formula & method & remark & migration barrier of the pair of substitutional F and a vacancy on Cu sites (along [001]) [eV] & migration barrier of the pair of substitutional F and a vacancy on Cu sites (along [1-30]) [eV] & migration barrier of the interstitial F (along [001]) [eV] & migration barrier of the interstitial F (along [1-30]) [eV] \\
\hline
F diffusion along the Σ5(310)[001] STGB in fcc Cu & RPBE & the same calculation in r2SCAN missed its lab check & 0.57 & 0.78 & 0.30 & 0.73 \\